Q: What does PBE+D3(BJ) give for monoclinic Sn4S7Se (space group Cm) (+1% uniaxial deformation along [001])?
A: The energy relative to the unstrained cell is 0.749 meV/atom and the uniaxial stress, positive in tension is 1.076 GPa.

Task: estimate the BLYP result for tetragonal Al3NiRhIr (space group P4mm) (remark: doubtful: it includes the strain energy of another functional's geometry).
Answer: formation energy -0.84 eV/atom

Q: What does MACE-MPA-0 (machine-learned potential) give for tetragonal MoWO6 (space group P4cc) (-2.4% (001) biaxial strain, out-of-plane dimension fixed)?
A: The energy relative to the unstrained cell is 9.903 meV/atom and the mean in-plane stress, positive in tension is -4.847 GPa.

Task: estimate the GW (G0W0 from PBE) result for rhombohedral Al2GaScO6 (space group R3).
Answer: computed band gap 6.23 eV